Simulation summary

With hybrid DFT (HSE06), we obtain for a C self-interstitial complexed with a P atom occupying a Si lattice site in 4H-SiC [P6_3mc] (4H polytype, charge 0, spin 1/2, on the hexagonal site of Si, about Cs symmetry, nucleus: Si with 5 C at 1.86 to 2.21 Å, 2.21 Å from the atom with the most spin, mean of 2 alike) (remark: the isotropic part lacks core polarization) an isotropic HFCC of ²⁹Si of -46.1 MHz and a ²⁹Si anisotropic HFCC A_aniso (A∥ = A_iso + 2A_aniso) of -3.08 MHz.
Calculations on an O self-interstitial complexed with an O self-interstitial in α-quartz SiO2 [P3_221] (charge +1, spin 1/2, about C2 symmetry, nucleus: Si with 4 O at 1.60 to 1.62 Å, 3.59 Å from the atom with the most spin, mean of 2 alike) with PBEsol on HSE06 geometries (remark: the isotropic part lacks core polarization) yield an isotropic HFCC of ²⁹Si of 0.36 MHz and a ²⁹Si anisotropic HFCC A_aniso (A∥ = A_iso + 2A_aniso) of -0.31 MHz.
Calculations on substitutional Co in Si (charge 0, spin 1/2, about C3v symmetry, nucleus: Si with 4 Si at 2.35 to 2.36 Å, 5.91 Å from the atom with the most spin, mean of 3 alike) with hybrid DFT (HSE06) (remark: not fully relaxed; may be spin-contaminated; the isotropic part lacks core polarization) yield an isotropic HFCC of ²⁹Si of -13.1 MHz and a ²⁹Si anisotropic HFCC A_aniso (A∥ = A_iso + 2A_aniso) of -1.82 MHz.
With hybrid DFT (HSE06), we obtain for a C interstitial defect in beta-Si3N4 [P6_3/m] (charge +3, spin 1/2, about Cs symmetry, nucleus: Si with 4 N at 1.72 to 1.75 Å, 4.32 Å from the atom with the most spin) (remark: the isotropic part lacks core polarization) an isotropic HFCC of ²⁹Si of -14.0 MHz and a ²⁹Si anisotropic HFCC A_aniso (A∥ = A_iso + 2A_aniso) of -1.61 MHz.
Calculations on a vacancy of O next to a vacancy of Si in Si2N2O [Cmc21] (charge 0, spin 1, about C1 symmetry, nucleus: Si with 1 O at 1.62 Å and 3 N at 1.70 to 1.74 Å, 3.4 Å from the atom with the most spin) with PBEsol on HSE06 geometries (remark: the ground state is unsure; the isotropic part lacks core polarization) yield an isotropic HFCC of ²⁹Si of 14.0 MHz and a ²⁹Si anisotropic HFCC A_aniso (A∥ = A_iso + 2A_aniso) of -0.73 MHz.